Computed values

When Al<sub>2</sub>Ga<sub>2</sub>P<sub>2</sub>AsSb (Pmm2, orthorhombic) is calculated with HISS, the calculated lowest direct band-gap energy E<sub>dir</sub> is 1.577 eV.
When In<sub>2</sub>GaAlP<sub>4</sub> (Cm, monoclinic) ((100)-plane biaxial strain: -1.2%) is calculated with GW (G0W0@HSE06), the calculated lowest direct band-gap energy E<sub>dir</sub> is 2.222 eV.
We ran HSE06 hybrid DFT on Na3In2GaO6 (P-31m) (+1% uniaxial strain along [0001]) and found that its calculated lowest direct band-gap energy E<sub>dir</sub> is 3.797 eV.
We ran WC on Na<sub>2</sub>RhO<sub>2</sub>F (P-3m1, trigonal) and found that its calculated lowest direct band-gap energy E<sub>dir</sub> is 1.562 eV.
We ran r²SCAN+rVV10 on SrPb<sub>2</sub>O<sub>2</sub>I<sub>2</sub> (C2/m, monoclinic) ((001)-plane biaxial strain: +3%) and found that its calculated lowest direct band-gap energy E<sub>dir</sub> is 2.826 eV.
When chalcopyrite magnesium germanium diarsenide (at a pressure of 4.5 GPa) is calculated with DFT-LDA, the calculated lowest direct band-gap energy E<sub>dir</sub> is 0.925 eV.
We ran vdW-DF-cx on HgBe<sub>4</sub>S<sub>5</sub> (I-4m2, tetragonal) (uniaxial [110] strain of -1%) and found that its calculated lowest direct band-gap energy E<sub>dir</sub> is 1.989 eV.
We ran PBEsol0+SOC on PbHg<sub>2</sub>ZnS<sub>4</sub> (I-42m, tetragonal) and found that its calculated lowest direct band-gap energy E<sub>dir</sub> is 2.855 eV.
When InAl<sub>3</sub>P<sub>2</sub>Sb<sub>2</sub> (Cm, monoclinic) is calculated with DSH, the calculated lowest direct band-gap energy E<sub>dir</sub> is 1.387 eV.
We ran CAM-B3LYP on RuBiSe (P2<sub>1</sub>/c, monoclinic) and found that its calculated lowest direct band-gap energy E<sub>dir</sub> is 3.623 eV.
We ran HISS on TlBiTe2 (R3m) and found that its calculated lowest direct band-gap energy E<sub>dir</sub> is 1.025 eV.
We ran r²SCAN+rVV10 on SiAsH (P3m1, trigonal) and found that its calculated lowest direct band-gap energy E<sub>dir</sub> is 3.254 eV.